DFT results

Mg14InSn in P4/mmm | HSEsol | density of states within about 0.4 eV of the Fermi level: 0.359 states/eV per atom
As4Te3 in C2/m | DFT (r2SCAN) (remark: doubtful: it relaxed to a cell whose proportions differ from the given one's by over 8%) | volume: 26.9 Å³/atom
PtAu3Pd2Cu6 in I4mm | EAM (force field) (remark: doubtful: it relaxed to a cell whose proportions differ from the given one's by over 8%) | bulk modulus: 142 GPa
orthorhombic NiCu11Sn4 in Pmm2, no. 25, neutral Sn-on-Cu antisite (Sn_Cu) (site 1 of 6), 32 atoms per supercell, pure elements as reference | AM05 (remark: doubtful: it includes the strain energy of another functional's geometry) | defect formation energy: 1.32 eV
monoclinic Pb2HgS3 in C2/m, no. 12 | DFT (PBEsol) | energy of formation: -0.39 eV/atom
JBW-type SiO2 | hybrid DFT (HSE06) | lattice constant a: 5.236 Å | lattice constant b: 7.501 Å | lattice constant c: 8.087 Å
trigonal NbGaF6 in P312, no. 149, neutral Ga self-interstitial (Ga_i), supercell size: 24 atoms | hybrid DFT (HSE06) (remark: doubtful: differences from other cells or methods may come from unequal k-meshes, smearings or other settings) | largest spin moment on one atom: 0.279 μB
tetragonal SrLaNiO4(100) surface in I4mm, no. 107, 9.5 Å thin film | optPBE-vdW | density of states within about 0.2 eV of the Fermi level: 0.288 states/eV per atom | largest spin moment on one atom: 0.950 μB
Cu4MnHgGe2Te8 in Amm2 | PBEsol+DMFT | largest lasting moment of a d shell in the paramagnet: 4.307 μB | largest instantaneous moment of a d shell: 4.358 μB
tetragonal BiOCl | rSCAN | hole mass (harmonic mean over directions): 1.011 m_e
cubic Ag3AsSe4 in P-43m, no. 215, neutral Ag-on-Se antisite (Ag_Se), supercell size: 32 atoms | AM05 | density of states within about 0.4 eV of the Fermi level: 0.371 states/eV per atom
monoclinic BaAgBiS3(010) surface in P21/m, no. 11, 8.2 Å thin film | DFT (r2SCAN) | surface energy: 0.48 J/m2
VCo2Pt in P4/mmm, neutral V vacancy, 32-atom cell | PBEsol+DMFT | largest lasting moment of a d shell in the paramagnet: 0.435 μB | largest instantaneous moment of a d shell: 1.909 μB
HfPtSi in Pnma, Fe substituting for Si, 1 in 8 | N12-SX (remark: doubtful) | net spin moment of the cell: 2 μB
monoclinic Co2NiCu3Al6 in Cm, no. 8, Pd at the Cu position (Pd_Cu) (site 2 of 3), sublattice concentration 1/9 | DFT (PBEsol) | substitution energy: -1.13 eV
SrBeF4 in P21/c, Ga substituting for Be, 1 in 8 | hybrid DFT (HSE06) | lattice constant a: 5.488 Å | lattice constant b: 8.240 Å | lattice constant c: 8.612 Å | mean distance from the doped site to its 4 nearest neighbours: 1.911 Å | change in volume per atom: 3.342 %